Simulation summary

Within r2SCAN, PdNiGeSi in P21 is found to have a lattice constant a of 4.563 Å, a lattice constant b of 4.379 Å, a lattice constant c of 5.690 Å, a density of 7.773 g/cm³, a mean distance to the nearest neighbour of 2.375 Å and a β of the conventional cell of 92.55 °.